## HCOO* dissociation to CO2* + H* on F/Rh(111) with 11.9 F atoms/nm², lateral cell area: 1.01 nm²
optB88-vdW//rev-vdW-DF2 results
remark: the same calculation in rev-vdW-DF2 missed its lab check on clean surfaces' barriers; the barrier may be too high, as the path starts above the reactants' lowest state; the saddle is mainly another motion than the bond's breaking; it binds differently on the clean surface
change in transition-state energy from the clean surface, with both energies relative to the gas: 1.21 eV

## MoOBr3* dissociation to MoOBr2* + Br* on C/Mo(110) with 8.9 C atoms/nm², lateral cell area: 1.12 nm²
rev-vdW-DF2 results
remark: this method missed its lab check on clean surfaces' barriers; the layer has a lower arrangement that the search missed; the surface itself rearranges; may include a further rebuilding of the surface; the clean surface was searched harder than the layer
change in transition-state energy from the clean surface, with both energies relative to the gas: -0.08 eV

## reaction Ru(EtCp)(dmpd)* + O* → Ru(CH3C(CH)CHC(CH2)CH3)(EtCp)* + OH* on Ru(0001) precovered with 5.0 O per nm², 1.59 nm² cell, dmpd: 2,4-dimethylpentadienyl
RPBE//rev-vdW-DF2 results
remark: the clean surface's cell may differ in width
change in transition-state energy from the clean surface, with both energies relative to the gas: 0.62 eV